Simulation summary

With r²SCAN, we obtain for AuZnIn$_4$ in P4/mmm an energy of formation of -0.16 eV per atom.